Q: What does r2SCAN meta-GGA give for orthorhombic vanadium molybdenum germanide (V<sub>6</sub>Mo<sub>5</sub>Ge) (Immm, #71)?
A: The lightness in the CIE L*a*b* color space is 81, the a* is 3, the b* (CIELAB color) is 1 and the CIELAB chroma C* is 3.

Q: What does r2SCAN meta-GGA give for Sc4PtGeO (Cmcm)?
A: The lightness in the CIE L*a*b* color space is 74, the a* is -2, the b* (CIELAB color) is 4 and the CIELAB chroma C* is 5.

Task: estimate the r2SCAN meta-GGA result for tetragonal scandium ruthenium aluminum boride (Sc<sub>2</sub>Ru<sub>5</sub>AlB<sub>2</sub>) (P4/mbm, #127).
Answer: lightness in the CIE L*a*b* color space 69, a* 11, b* (CIELAB color) -2 and CIELAB chroma C* 11

Task: estimate the r2SCAN meta-GGA result for monoclinic Mg-In-Ga compound Mg<sub>8</sub>InGa<sub>2</sub> (C2/m, #12).
Answer: lightness in the CIE L*a*b* color space 91, a* -1, b* (CIELAB color) -2 and CIELAB chroma C* 2